Computed values

Crystal  Symmetry  System  Functional  Surface energy [J/m2]
strontium lanthanum titanium oxide (SrLa₄Ti₄O₁₅)  P-3c1  (0001)-oriented surface  PBEsol  0.85
scandium technetium carbide (ScTc₃C)  Pm-3m  (211)-oriented surface  PBEsol  2.61
Sn4P3S  Pm-3m  (210) surface  PBEsol  0.55
cadmium tin phosphide (CdSn₃P₈)  R-3  (0001)-oriented surface  PBEsol  0.45
magnesium hydride (MgH₂)  Pa-3  (111)-oriented surface  r2SCAN  0.50
URe3C  Pm-3m  (100) surface  r2SCAN  2.61
sodium lanthanum titanium oxide (NaLa₅Ti₅O₁₈)  R3  (0001)-oriented surface  r2SCAN  0.92
holmium scandium tantalum oxide (Ho₂ScTaO₇)  Imma  (110)-oriented surface  r2SCAN  1.81